Computed values

crystal & space group & system & method & remark & result \\
\hline
UCo2Ni2In & C2221 & - & SevenNet-0 (machine-learned potential) & - & Hill shear modulus 26.05 GPa; VRH Young's modulus 73.71 GPa; highest Γ-point phonon frequency of the simulation cell 283.1 1/cm; configurational energy (Imm2 ordering taken as zero) -2.504 meV per atom; ν_VRH 0.414; vL (polycrystal) 3.946 km s⁻¹ \\
AgF₂H & R3̄m & - & HSE06 & - & calculated smallest direct gap 3.502 eV \\
Ba₂CuF₆ (barium copper fluoride) & I4/mmm & - & r2SCAN & - & E_form -3.44 eV per atom \\
TiMnTe₄ (titanium manganese telluride) & P3̄m1 & +3% biaxial strain parallel to (0001) & LDA & - & atomic volume 24.2 Å³ per atom \\
intermetallic YPt₂Al & P6₃/mmc & - & r2SCAN+SOC & - & D(E) averaged from about 0.2 eV below to about 0.2 eV above EF 0.502 states/eV per atom \\
InGa2AlAs4 & P-42m & - & r2SCAN & - & calculated smallest direct gap 0.927 eV \\
Ni4Al3 & I4/mmm & - & PET-OMat-S (machine-learned potential) & - & E_form -0.41 eV per atom \\
face-centered cubic krypton & - & - & rVV10 & - & atomic volume 42.3 Å³ per atom \\
PtSnMoS6 & P3m1 & - & LDA & - & D(E) averaged from about 0.2 eV below to about 0.2 eV above EF 0.188 states/eV per atom \\
intermetallic AgNi₈CuSn₂ & P3m1 & - & HISS & - & calculated bandgap 0.00 eV \\
manganese hexafluorozirconate & R3̄ & - & HSE06 & doubtful & net spin moment 0.62 μB per atom \\
Hf₅Fe₄Ge (hafnium iron germanide) & P4/mmm & - & LDA & - & atomic volume 15.1 Å³ per atom \\
ordered Cs₀.₅K₀.₅O & C2/c & - & GW (G0W0 from r2SCAN) & - & calculated smallest direct gap 3.954 eV \\
intermetallic Co₄Pd₃Ru & Immm & - & MACE-MPA-0 (machine-learned potential) & - & bulk modulus B0 189 GPa \\
ZrTl2Ga & I4/mmm & - & PBEsol & - & atomic volume 21.2 Å³ per atom \\
intermetallic VZnCd₂Pb₃ & C2/m & keeping the VZnCd₂Ga₃ lattice & PBEsol & - & mean nearest-neighbor separation 2.680 Å; Pb-site bond length averaged over the 10 nearest neighbours 2.768 Å \\
intermetallic Ru₅Au & P4/mmm & - & PBEsol & - & D(E) averaged from about 0.2 eV below to about 0.2 eV above EF 1.089 states/eV per atom; Hill shear modulus 148.8 GPa; VRH Young's modulus 381.8 GPa; elastic stiffness constant C11 552.8 GPa; elastic stiffness constant C12 123.0 GPa; elastic stiffness constant C13 218.0 GPa \\
Li₃BiO₄ (lithium bismuth oxide) & I4̄2m & - & r2SCAN-L & - & calculated bandgap 1.49 eV \\
KAgCl₃ (potassium silver chloride) & R3̄c & starting from the R3c structure & r2SCAN & doubtful: two programs disagree under PBEsol & reflectivity at 589 nm 23.24 % \\
intermetallic Gd₂AgZn & P4/mmm & - & r2SCAN & - & atomic volume 23.6 Å³ per atom \\
SrP₃ (strontium phosphide) & C2/m & external pressure of 2 GPa & PET-OMat-S (machine-learned potential) & - & atomic volume 21.4 Å³ per atom \\
BiMoN₃ (bismuth molybdenum nitride) & Ama2 & - & GW (G0W0 from r2SCAN) & - & calculated bandgap 1.19 eV \\
YSbO₄ & I4₁/amd & - & r2SCAN & - & E_form -2.50 eV per atom \\
intermetallic Lu₅TiZn₆ & Immm & - & HSE06 & - & E_form -0.32 eV per atom \\